DFT results

## clean TiN(100), reaction Mo(CO)6 → Mo(CO)5* + CO* at a full inhibitor layer of pyridine (bound by pyridine → C5H4N* + ½ H2; 4.5 per nm²), supercell area 1.78 nm², p_gas = 10 Pa
transition-state theory on rev-vdW-DF2//r2SCAN+rVV10 results
remark: not checked against measurements; from a constrained structure, not a true saddle; the inhibitors move aside, over an unknown barrier; with estimated vibrations
base-10 logarithm of the reactive sticking coefficient, 250 °C: -46.3